Calculated properties

- In₂NP (space group R3m), substitutional sulfur on the nitrogen site (S_N), 1 of 7 replaced: DFT-r2SCAN D(E) averaged from about 0.4 eV below to about 0.4 eV above E_F 0.076 states/eV per atom